Computed values

1. TaAs (I41md), (100) surface, 5.1 Å film: PBE (remark: doubtful: it includes the strain energy of another functional's geometry) E_surf 2.27 J/m2
2. cubic HfNF (110) surface (F-43m), 5.4 Å thick film: PBEsol E_surf 1.30 J/m2